Calculated properties

cubic Pd2Tl2O7 [Fd-3m] was studied in DFT (r2SCAN), where its electrons per atom (filled shells, O 2p) equals 4.8 and its band centre from the valence band top (filled shells, O 2p) equals -2.96 eV. Within DFT (r2SCAN), rhombohedral Y8P3OSe4 [R-3m] is found to have an electrons per atom (filled shells, Y 4d) of 1.9, a band centre from the Fermi level (filled shells, Y 4d) of -3.45 eV, an electrons per atom (filled shells, P 3p) of 3.9, a band centre from the Fermi level (filled shells, P 3p) of -3.56 eV, an electrons per atom (filled shells, O 2p) of 5.0 and a band centre from the Fermi level (filled shells, O 2p) of -5.47 eV. Within r2SCAN+rVV10, ReTe2Cl12 [P-1] is found to have an electrons per atom (filled shells, Re 5d) of 5.0, a band centre from the valence band top (filled shells, Re 5d) of -3.04 eV, an electrons per atom (filled shells, Te 5s) of 1.4, a band centre from the valence band top (filled shells, Te 5s) of -9.93 eV, an electrons per atom (filled shells, Te 5p) of 2.6 and an electrons per atom (filled shells, Cl 3p) of 5.3. cubic Al2IrTi3C [Fd-3m] was studied in DFT (r2SCAN), where its electrons per atom (filled shells, C 2p) equals 3.4 and its band centre from the Fermi level (filled shells, C 2p) equals -3.23 eV. Within DFT (r2SCAN), orthorhombic PtNiY2 [Amm2] is found to have an electrons per atom (filled shells, Y 4d) of 2.0, a band centre from the Fermi level (filled shells, Y 4d) of -2.33 eV, an electrons per atom (filled shells, Ni 3d) of 8.9, a band centre from the Fermi level (filled shells, Ni 3d) of -1.55 eV, an electrons per atom (filled shells, Pt 5d) of 9.0 and a band centre from the Fermi level (filled shells, Pt 5d) of -3.73 eV. C8H10CdClN5O2S2 [P21] was studied in r2SCAN+rVV10, where its electrons per atom (filled shells, Cd 4d) equals 10, its band centre from the valence band top (filled shells, Cd 4d) equals -7.31 eV, its electrons per atom (filled shells, C 2p) equals 2.4, its band centre from the valence band top (filled shells, C 2p) equals -6.15 eV, its electrons per atom (filled shells, O 2p) equals 4.7 and its band centre from the valence band top (filled shells, O 2p) equals -4.17 eV. triclinic C15H11FO [P-1] was studied in r2SCAN+rVV10, where its electrons per atom (filled shells, C 2p) equals 2.8, its band centre from the valence band top (filled shells, C 2p) equals -4.65 eV, its electrons per atom (filled shells, H 1s) equals 0.7, its band centre from the valence band top (filled shells, H 1s) equals -5.65 eV, its electrons per atom (filled shells, O 2p) equals 4.6 and its band centre from the valence band top (filled shells, O 2p) equals -2.81 eV. Within r2SCAN+rVV10, monoclinic Bi2LaRb3S6 [C2/m] is found to have an electrons per atom (filled shells, Rb 4p) of 6.0, a band centre from the valence band top (filled shells, Rb 4p) of -10.27 eV, an electrons per atom (filled shells, La 5d) of 1.7, an electrons per atom (filled shells, La 4f) of 0.2, a band centre from the valence band top (filled shells, La 4f) of -0.94 eV and an electrons per atom (filled shells, Bi 6s) of 2.0. Within DFT (r2SCAN), tetragonal Mg5Si3 [I4/mcm] is found to have an electrons per atom (filled shells, Si 3p) of 4.1 and a band centre from the Fermi level (filled shells, Si 3p) of -2.90 eV. cubic Sn2La6CN [Fm-3m] was studied in DFT (r2SCAN), where its electrons per atom (filled shells, La 5d) equals 1.9, its band centre from the Fermi level (filled shells, La 5d) equals -1.95 eV, its electrons per atom (filled shells, La 4f) equals 0.2, its band centre from the Fermi level (filled shells, La 4f) equals -1.74 eV, its electrons per atom (filled shells, Sn 5s) equals 1.4 and its band centre from the Fermi level (filled shells, Sn 5s) equals -7.18 eV. monoclinic Mo4ErRb5O16 [P2/c] was studied in DFT (r2SCAN), where its electrons per atom (filled shells, O 2p) equals 4.8 and its band centre from the valence band top (filled shells, O 2p) equals -1.58 eV. Within DFT (r2SCAN), orthorhombic Ti2La2O7 [Cmc2_1] is found to have an electrons per atom (filled shells, La 5d) of 1.1, a band centre from the valence band top (filled shells, La 5d) of -2.57 eV, an electrons per atom (filled shells, La 4f) of 0.2, a band centre from the valence band top (filled shells, La 4f) of -1.41 eV, an electrons per atom (filled shells, Ti 3d) of 2.0 and a band centre from the valence band top (filled shells, Ti 3d) of -2.82 eV. tetragonal Zn4RbAsP2 [P4/mmm] was studied in DFT (r2SCAN), where its electrons per atom (filled shells, Rb 4p) equals 6.0, its band centre from the valence band top (filled shells, Rb 4p) equals -11.92 eV, its electrons per atom (filled shells, Zn 3d) equals 10, its band centre from the valence band top (filled shells, Zn 3d) equals -7.52 eV, its electrons per atom (filled shells, As 4s) equals 1.8 and its band centre from the valence band top (filled shells, As 4s) equals -11.27 eV. VWFe2 [P4/mmm] was studied in DFT (r2SCAN), where its electrons per atom (filled shells, V 3d) equals 3.9, its band centre from the Fermi level (filled shells, V 3d) equals -2.23 eV, its electrons per atom (filled shells, W 5d) equals 5.1, its band centre from the Fermi level (filled shells, W 5d) equals -2.68 eV, its electrons per atom (filled shells, Fe 3d) equals 6.7 and its band centre from the Fermi level (filled shells, Fe 3d) equals -2.80 eV. Within DFT (r2SCAN), orthorhombic PbBa [Cmcm] is found to have an electrons per atom (filled shells, Ba 5p) of 5.9, a band centre from the Fermi level (filled shells, Ba 5p) of -14.45 eV, an electrons per atom (filled shells, Pb 6s) of 1.7, a band centre from the Fermi level (filled shells, Pb 6s) of -8.48 eV, an electrons per atom (filled shells, Pb 6p) of 3.5 and a band centre from the Fermi level (filled shells, Pb 6p) of -1.69 eV. Pd2Ag5Au5 [C2/m] was studied in DFT (r2SCAN), where its electrons per atom (filled shells, Pd 4d) equals 9.5, its band centre from the Fermi level (filled shells, Pd 4d) equals -2.11 eV, its electrons per atom (filled shells, Ag 4d) equals 9.9, its band centre from the Fermi level (filled shells, Ag 4d) equals -4.52 eV, its electrons per atom (filled shells, Au 5d) equals 9.8 and its band centre from the Fermi level (filled shells, Au 5d) equals -4.23 eV. orthorhombic In5ZnCo6 [Cmmm] was studied in DFT (r2SCAN), where its electrons per atom (filled shells, Co 3d) equals 8.0, its band centre from the Fermi level (filled shells, Co 3d) equals -1.95 eV, its electrons per atom (filled shells, Zn 3d) equals 10, its band centre from the Fermi level (filled shells, Zn 3d) equals -7.34 eV, its electrons per atom (filled shells, In 5s) equals 1.1 and its band centre from the Fermi level (filled shells, In 5s) equals -6.76 eV. rhombohedral Ti4MgS8 [R-3m] was studied in DFT (r2SCAN), where its electrons per atom (filled shells, Ti 3d) equals 2.7, its band centre from the Fermi level (filled shells, Ti 3d) equals -3.53 eV, its electrons per atom (filled shells, S 3p) equals 4.7 and its band centre from the Fermi level (filled shells, S 3p) equals -3.76 eV. monoclinic Ta2CrTe6 [C2/m] was studied in r2SCAN+rVV10, where its electrons per atom (filled shells, Cr 3d) equals 4.9, its band centre from the Fermi level (filled shells, Cr 3d) equals -2.18 eV, its electrons per atom (filled shells, Ta 5d) equals 4.0, its band centre from the Fermi level (filled shells, Ta 5d) equals -2.76 eV, its electrons per atom (filled shells, Te 5s) equals 1.8 and its band centre from the Fermi level (filled shells, Te 5s) equals -11.41 eV. Within DFT (r2SCAN), KCu4Sb2 [R-3m] is found to have an electrons per atom (filled shells, K 3p) of 6.0, a band centre from the Fermi level (filled shells, K 3p) of -15.26 eV, an electrons per atom (filled shells, Cu 3d) of 9.8, a band centre from the Fermi level (filled shells, Cu 3d) of -3.15 eV, an electrons per atom (filled shells, Sb 5s) of 1.7 and a band centre from the Fermi level (filled shells, Sb 5s) of -9.70 eV. CrSb(SeO3)4 [P21/c] was studied in r2SCAN+U, where its electrons per atom (filled shells, Cr 3d) equals 4.0, its band centre from the valence band top (filled shells, Cr 3d) equals -1.98 eV, its electrons per atom (filled shells, Sb 5s) equals 0.7, its band centre from the valence band top (filled shells, Sb 5s) equals -10.02 eV, its electrons per atom (filled shells, Sb 5p) equals 1.1 and its band centre from the valence band top (filled shells, Sb 5p) equals -6.35 eV. Within DFT (r2SCAN), hexagonal Ga3Pd2Y3Ge [P-62m] is found to have an electrons per atom (filled shells, Ga 4p) of 2.2, a band centre from the Fermi level (filled shells, Ga 4p) of -2.89 eV, an electrons per atom (filled shells, Ge 4s) of 1.3, a band centre from the Fermi level (filled shells, Ge 4s) of -8.96 eV, an electrons per atom (filled shells, Ge 4p) of 2.7 and a band centre from the Fermi level (filled shells, Ge 4p) of -3.77 eV. triclinic C18S2F10 [P-1] was studied in r2SCAN+rVV10, where its electrons per atom (filled shells, C 2p) equals 2.4, its band centre from the valence band top (filled shells, C 2p) equals -6.16 eV, its electrons per atom (filled shells, S 3p) equals 3.8, its band centre from the valence band top (filled shells, S 3p) equals -4.04 eV, its electrons per atom (filled shells, F 2p) equals 5.2 and its band centre from the valence band top (filled shells, F 2p) equals -6.82 eV. La2CoCu3Ge4 [P-4m2] was studied in DFT (r2SCAN), where its electrons per atom (filled shells, Cu 3d) equals 9.7, its band centre from the Fermi level (filled shells, Cu 3d) equals -3.55 eV, its electrons per atom (filled shells, Ge 4s) equals 1.5, its band centre from the Fermi level (filled shells, Ge 4s) equals -8.70 eV, its electrons per atom (filled shells, Ge 4p) equals 3.1 and its band centre from the Fermi level (filled shells, Ge 4p) equals -3.09 eV.